First-principles data

Formula & System & Functional & Remark & C_Q(¹⁷O) [MHz] \\
\hline
a-InGaZnO$_{4}$ obtained at a quenching rate of 270 K ps⁻¹ & O atom (bonded to 1 In and 2 Ga; 2.85 Å from the defect) at an O vacancy (charge 0; the missing O was bonded to 1 In and 2 Ga; nearest metals Ga at 1.4 Å, Ga at 1.5 Å, In at 2.3 Å, In at 3.3 Å and In at 3.7 Å) & HSE06 on r²SCAN geometries & such values missed their lab check; a learned potential made the glass; includes a lasting rearrangement of the glass & 5.00 \\